compound; system; functional; remark; result
α-cristobalite SiO2(101) with 4.9 single silanols per nm²; etch step (*O)3SiCl + HF(g) + H2O(g) → (*O)2SiClF + *OH + H2O(g) (HF breaking the Si-O back bond, with H2O as the proton's relay), 1.63 nm² cell; r²SCAN+rVV10; -; "E_HOMO − E_vac of the slab (after the step, any gaseous product desorbed) -8.13 eV; position of the slab's lowest empty electronic level after the step and loss of any gaseous product (vacuum level set to zero) -1.50 eV; change in outward dipole moment per cell after the reaction step and removal of any gaseous product, relative to the surface before the step 0.17 e Å"
Si(110), with one H on each top Si atom; etch step (*Si)(*SiH)2SiH + NH3(g) → (*Si)(*SiH)SiH(NH2) + *SiH2 (NH3 breaking the Si-Si chain bond), 1.25 nm² cell; r²SCAN+rVV10; its k-points omit Γ, so the gap may be too wide; "vacuum-aligned HOMO level of the starting slab -5.31 eV; lowest unoccupied level of the slab relative to the vacuum level before reaction -3.23 eV"
amorphous Si3N4 with 4.3 NH2 and 4.3 NH per nm²; etch step (*N)2(*NH)Si(NH2) + HF(g) + NH3(g) → (*N)2(*NH)SiF + NH3(g) + NH3(g) (HF replacing NH2, with NH3 as the proton's relay), at the Si that starts bonded to N at 1.71, N at 1.71, N at 1.81 and N at 1.85 Å, whose 1.71 Å bond breaks, 1.16 nm² cell; r²SCAN+rVV10; "its edge-sharing tetrahedra may be unusually reactive; one patch of a glass that a learned potential made; one site of one small amorphous model; the surface is metastable, as it has a lower form"; "E_HOMO − E_vac of the slab (after the step, any gaseous product desorbed) -4.86 eV; position of the slab's lowest empty electronic level after the step and loss of any gaseous product (vacuum level set to zero) -0.98 eV; change in outward dipole moment per cell after the reaction step and removal of any gaseous product, relative to the surface before the step -0.24 e Å"